Compound & Space group & Case & Method & Remark & Lowest resonant phonon-scattering frequency (sharp or broad, from the scattering phase shifts) [THz] \\
\hline
4H-silicon carbide & - & point defect Li_Si, 4H polytype, quasi-cubic (k) Si site, neutral, 3 unpaired electrons & PBEsol (partly with r2SCAN force constants) + T-matrix & not checked against measurements; leaves out scattering by the defect's spin or reorientation; the change in the bonds probably reaches beyond the atoms calculated; from a small supercell, whose images affect the defect strongly & 6.4 \\
C & Fd-3m & La on C's site, neutral, 1 unpaired electron & HSE06 (partly with r2SCAN force constants) + T-matrix & not checked against measurements; leaves out scattering by the defect's spin or reorientation; rough, as its electronic state depends on the k-points; the force constants are rough & 4.5 \\
magnesia (MgO) & Fm-3m & point defect Cu_i, charge +2, 1 unpaired electron & r2SCAN + T-matrix & not checked against measurements; the defect's scattering is probably a little low; a charged defect's resonance can depend on the cell's size; leaves out scattering by the defect's spin or reorientation & 1.7 \\
ZnInGaO4 & R3m & As on In's site, ordered model, charge +2 & r2SCAN + T-matrix & not checked against measurements; the defect's scattering is probably a little low; a charged defect's resonance can depend on the cell's size; the real, disordered material conducts heat much less well & 2.5 \\